Computed values

Q: What does r2SCAN+rVV10 with HSE06 band edges give for the cubic LaPd3(100)/antiferroelectric PbZrO3(001) interface (remark: this method failed a lab check: a barrier's change between two metals on one substrate)?
A: The electron injection barrier is 0.10 eV and the hole injection barrier is 3.43 eV.

Task: estimate the r2SCAN+rVV10 result for Os(0001)/ML TiS3 (remark: the sheet didn't stay whole).
Answer: work of separation without relaxation 3.169 J m⁻², height of the monolayer above the substrate surface 2.154 Å, contact work function 5.422 eV and shift of the vacuum level caused by the 2D overlayer -0.521 eV

Task: estimate the r²SCAN result for Mn in place of Ga or In at the interface of In0.25Ga0.75N on GaN(0001) (2.85×10¹⁴ per cm²) (remark: a nearly equal site gives another shift).
Answer: site energy when replacing gallium in the interior of In0.25Ga0.75N, with the main interface site taken as zero -0.04 eV

Q: What does r2SCAN+rVV10 with dielectric-dependent hybrid r2SCAN band edges give for P-4m2 AlInP2(100) [zincblende (110)] on F-43m SiGe(110) (remark: not checked against measurements)?
A: The valence band lineup (AlInP2 measured from SiGe) is -1.13 eV and the conduction band lineup (AlInP2 measured from SiGe) is 0.23 eV.

Task: estimate the HSE06+SOC result for In0.25Al0.75As0.375Sb0.625/In0.4375Ga0.5625As0.8125Sb0.1875 on InP0.9375Sb0.0625(001).
Answer: conduction band lineup (In0.4375Ga0.5625As0.8125Sb0.1875 measured from In0.25Al0.75As0.375Sb0.625) -0.965 eV, valence band lineup (In0.25Al0.75As0.375Sb0.625 measured from In0.4375Ga0.5625As0.8125Sb0.1875) 0.088 eV, theoretical energy gap of In0.25Al0.75As0.375Sb0.625 1.364 eV and theoretical energy gap of In0.4375Ga0.5625As0.8125Sb0.1875 0.487 eV

Q: What does HSE give for Bi in place of Si at the interface of C49-TiSi2(131) on Si(111) (1.3×10¹⁴ per cm²) (remark: the reference site may not be converged; an idealized interface; the same calculation in r2SCAN failed its lab check)?
A: The dopant segregation energy (interface minus Si bulk) is -1.24 eV, the dopant energy at the interface minus that in bulk C49-TiSi2 is -2.42 eV and the partitioning energy of the impurity between C49-TiSi2 and Si, referenced to bulk Si is 1.18 eV.

Q: What does r2SCAN+rVV10 give for F-43m VFeSb(110) on Pm-3m Ca3SnO(110)?
A: The work of separation (WoS) is 1.36 J m⁻², the shortest interatomic distance across the interface is 2.51 Å and the interfacial dipole shift is 2.21 eV.

Task: estimate the r2SCAN+rVV10 result for a monoclinic ScTaO4(010)/monoclinic ZnSiO3(110) stack.
Answer: work of separation (WoS) 1.10 J m⁻², shortest interatomic distance across the interface 1.93 Å and interfacial dipole shift -0.91 eV

Task: estimate the r2SCAN+rVV10 result for a rhombohedral Pt3Te4(0001)/orthorhombic Cu3Sn(001) stack.
Answer: work of separation (WoS) 0.75 J m⁻², shortest interatomic distance across the interface 2.76 Å and work function of Pt3Te4 minus that of Cu3Sn 0.15 eV

Q: What does r2SCAN with HSE06 band edges give for crystalline Ti3HfN4 on amorphous HfO2 with 7 O/nm² between them (remark: a learned potential made the glass; doubtful)?
A: The hole injection barrier is 2.938 eV.

Task: estimate the r²SCAN result for HfSi2 on a GaP(001) substrate.
Answer: γ_int -0.02 J m⁻²

Task: estimate the r²SCAN result for Nb3Pt on a ZnO(10-10) substrate.
Answer: γ_int 0.87 J m⁻²

Task: estimate the r2SCAN with HSE06 band edges result for TiGa3 on a N-terminated diamond(111) substrate (remark: this method failed its lab check).
Answer: electron injection barrier 0.66 eV and hole injection barrier 4.64 eV

Task: estimate the r2SCAN+rVV10 result for I4/mmm NbPd3(101) on I-42d CdSnAs2(110) (remark: this method failed a lab check: work of separation).
Answer: work of separation (WoS) 2.84 J m⁻²

Task: estimate the r2SCAN+rVV10 result for a cubic SrTiO3(100)/cubic SrTe(100) stack.
Answer: work of separation (WoS) 0.69 J m⁻², shortest interatomic distance across the interface 2.55 Å and interfacial dipole shift 0.14 eV

Q: What does r2SCAN+rVV10 give for an orthorhombic Si2CN4(100)/rhombohedral RbErO2(10-14) stack?
A: The work of separation (WoS) is 1.34 J m⁻², the shortest interatomic distance across the interface is 1.62 Å and the interfacial dipole shift is 2.48 eV.

Task: estimate the r2SCAN+rVV10 with HSE06 band edges result for Cmcm ZrSi(010) on Cmme Pb2OClF(010) (remark: this method failed a lab check: a barrier's change between two metals on one substrate).
Answer: electron injection barrier 0.40 eV and hole injection barrier 2.94 eV

Q: What does r2SCAN+rVV10 give for a cubic NiAl(111)/eulytine-type Bi4Ge3O12(110) stack (remark: this method failed a lab check: work of separation)?
A: The work of separation (WoS) is 2.40 J m⁻².

Q: What does r²SCAN give for the Si0.75Ge0.25/Si(110) heterojunction with H incorporated interstitially at the interface (1.19×10¹⁴ cm⁻²) (remark: the alloy is an ordered stand-in)?
A: The dopant segregation energy (interface minus Si bulk) is 0.00 eV, the interfacial segregation energy relative to bulk Si0.75Ge0.25 is -0.02 eV and the partition energy in Si0.75Ge0.25 relative to Si is 0.01 eV.

Q: What does r2SCAN with HSE06 band edges give for Ti5Si3 on Si(111), with segregated La (remark: this method failed its lab check)?
A: The electron injection barrier is 0.42 eV and the hole injection barrier is 0.70 eV.

Task: estimate the r2SCAN+rVV10 result for a cubic RuAl(100)/tetragonal ZnSiAs2(100) stack.
Answer: shortest interatomic distance across the interface 2.28 Å and interfacial dipole shift -0.19 eV

Q: What does r2SCAN with hybrid band edges give for Sc0.9La0.1O1.5 deposited on GaN (remark: a learned potential made the glass; this method failed a lab check: barrier for electrons)?
A: The electron injection barrier is 1.696 eV.

Task: estimate the r2SCAN with HSE06's opening result for amorphous SiO2/largely crystalline HfO2 with an oxide layer of 50% Be and 50% Mg (remark: a learned potential made the glass).
Answer: theoretical slab Eg 5.011 eV

Task: estimate the r2SCAN with HSE06 band edges result for the crystalline Ta3MoC4–HfSiO4 interface, with 7 interfacial O atoms per nm² (remark: a learned potential made the glass; doubtful).
Answer: hole injection barrier 4.219 eV

Q: What does HSE06+SOC give for Zn0.875Mg0.125S0.375Se0.625/Ge on MgS0.8125Se0.1875(110)?
A: The valence band lineup (Zn0.875Mg0.125S0.375Se0.625 measured from Ge) is -1.770 eV, the theoretical energy gap of Zn0.875Mg0.125S0.375Se0.625 is 2.446 eV and the theoretical energy gap of Ge is 0.561 eV.

Q: What does r2SCAN+rVV10 give for a full-Heusler Co2FeSi(111)/hexagonal BN(0001) stack?
A: The shortest interatomic distance across the interface is 3.41 Å and the interfacial dipole shift is 0.54 eV.

Q: What does a dielectric-dependent hybrid+SOC give for β-AlGaO3/β-Al0.75Ga1.25O3 on β-Al0.75Ga1.25O3(010)?
A: The conduction band lineup (β-Al0.75Ga1.25O3 measured from β-AlGaO3) is -0.334 eV, the theoretical energy gap of β-AlGaO3 is 6.336 eV and the theoretical energy gap of β-Al0.75Ga1.25O3 is 5.973 eV.

Task: estimate the HSE06+SOC result for Al0.75Ga0.25As/Al0.4375Ga0.5625As on GaAs(001).
Answer: conduction band lineup (Al0.4375Ga0.5625As measured from Al0.75Ga0.25As) 0.138 eV, valence band lineup (Al0.75Ga0.25As measured from Al0.4375Ga0.5625As) -0.183 eV, theoretical energy gap of Al0.75Ga0.25As 1.961 eV and theoretical energy gap of Al0.4375Ga0.5625As 1.916 eV

Task: estimate the r²SCAN result for substitutional Te on the Si site at the TiSi(001)/Si(111) interface (1.95×10¹⁴ cm⁻²) (remark: the contact is strongly strained; a lone dopant may differ; an idealized interface; this method failed its lab check).
Answer: dopant segregation energy (interface minus Si bulk) -1.37 eV and interfacial segregation energy relative to bulk TiSi -1.17 eV

Q: What does r²SCAN give for NiSb on a ZnS(001) substrate?
A: The γ_int is 1.13 J m⁻².

Task: estimate the r2SCAN+rVV10 result for a cubic Nb3Sn(100)/B1 KF(100) stack (remark: this method failed a lab check: work of separation).
Answer: work of separation (WoS) 0.79 J m⁻²

Q: What does r2SCAN with HSE06 band edges give for the W3Hf–Al2O3 interface (remark: a learned potential made the glass; doubtful)?
A: The hole injection barrier is 4.59 eV.